Simulation summary

Within PBEsol, tetragonal CoNi₃Ga₄Ge₄ in I4̄2m (-2.4% uniaxial strain parallel to [110]) (remark: without LO-TO splitting) is found to have a highest phonon wavenumber at q = 0 (without LO–TO splitting) of 271 1/cm. Within MACE-MPA-0 (machine-learned potential), orthorhombic V₅Pd in Cmmm is found to have a Voigt–Reuss–Hill shear modulus of 60.57 GPa, an E_VRH of 163.8 GPa, a VRH Poisson's ratio of 0.352, a polycrystalline longitudinal sound velocity of 6.011 km s⁻¹, a vt (polycrystal) of 2.871 km s⁻¹ and an elastic-constant Debye temperature TD of 402.7 K.